DFT results

| Crystal | Case | Method | Remark | Density of states at the Fermi level in cation plane 1 [per eV per cation] | Density of states at the Fermi level in cation plane 2 [per eV per cation] | Density of states at the Fermi level in cation plane 3 [per eV per cation] | Density of states at the Fermi level in cation plane 4 [per eV per cation] | Density of states at the Fermi level in cation plane 5 [per eV per cation] | Density of states at the Fermi level in cation plane 6 [per eV per cation] |
|---|---|---|---|---|---|---|---|---|---|
| a shorted capacitor of polar (Pca21) Hf0.5Zr0.5O2 (111) between Ru(0001) electrodes | 6 cation planes thick, ordered alloy, hcp Ru strained to fit the film, abrupt single-domain model, polarization counted from cubic fluorite, with Sn in place of all the outermost cations at its top interface, polarized away from the top interface, planes counted from the interface that the polarization points away from | r2SCAN+rVV10 | not checked against measurements; the film became distorted at an interface | 0.033 | 0.0019 | 0.00011 | 0.00027 | 0.0051 | 0.11 |
| ferroelectric o-phase (Pca21) Hf0.5Zr0.5O2 (001) layer between two grounded Ti-terminated TiN (111) contacts | 8 cation planes thick, ordered alloy, rock-salt TiN strained to fit the film, abrupt single-domain model, polarization counted from cubic fluorite, with 1/2 O removed and 1/2 N added for each outermost cation at its top interface, polarized toward the top interface, planes counted from the interface that the polarization points away from | r2SCAN+rVV10 | not checked against measurements; the film became distorted at an interface | 0.22 | 0.013 | 0.0017 | 0.00020 | 0.00049 | 0.0064 |
| short-circuited WSi2(110)/wurtzite Al0.86Sc0.14N(0001)/WSi2(110) capacitor | 8 cation planes thick, ordered alloy with zigzag chains of the rarer cation, tetragonal WSi2 strained to fit the film, abrupt single-domain model, planes counted from the interface that the polarization points away from | r2SCAN+rVV10 | not checked against measurements; the electrode is strained by up to 7.7%; an electrode reconstructed | 0.017 | 0.0010 | 0.00011 | 2.3e-05 | 9.7e-05 | 0.00066 |
| a shorted capacitor of wurtzite Al0.67Sc0.33N (0001) between Pt(111) electrodes | 8 cation planes thick, ordered alloy with zigzag chains of the rarer cation, fcc Pt strained to fit the film, abrupt single-domain model, with Hf in place of all the outermost cations at its top interface, polarized toward the top interface, planes counted from the interface that the polarization points away from | r2SCAN+rVV10 | not checked against measurements | 0.021 | 0.0042 | 0.00040 | 9.8e-05 | 7e-05 | 0.00039 |
| short-circuited Al(111)/wurtzite AlN(0001)/Al(111) capacitor | 8 cation planes thick, fcc Al strained to fit the film, abrupt single-domain model, polarized from bottom to top, with one N vacancy in the layer of cation plane 2 from the bottom, one per 58 Å², neutral cell, planes counted from the interface that the polarization points away from | r2SCAN+rVV10 | not checked against measurements; an electrode reconstructed | 0.0042 | 0.0012 | 9.5e-05 | 1.3e-05 | 3.9e-05 | 0.00033 |
| ferroelectric o-phase (Pca21) HfO2 (111) layer between two grounded Ru (0001) contacts | 6 cation planes thick, hcp Ru strained to fit the film, abrupt single-domain model, polarization counted from cubic fluorite, polarized from bottom to top, with one O vacancy just above cation plane 4 from the bottom (by its place in the cubic fluorite), on a site that is threefold in the bulk, one per 45 Å², neutral cell, planes counted from the interface that the polarization points away from | r2SCAN+rVV10 | not checked against measurements; the defect may be spread over several sites | 0.10 | 0.0054 | 0.00039 | 0.00040 | 0.0084 | 0.16 |
| a shorted capacitor of tetragonal (P4mm) PbZr0.5Ti0.5O3 (001) between Al(001) electrodes | 16 cation planes thick, ending in (Zr,Ti)O2 below and PbO above, ordered alloy, fcc Al strained to fit the film, abrupt single-domain model, polarized away from the top interface, planes counted from the interface that the polarization points away from | r2SCAN+rVV10 | not checked against measurements | 0.035 | 0.0053 | 0.00042 | 0.00014 | 1e-05 | 5.3e-06 |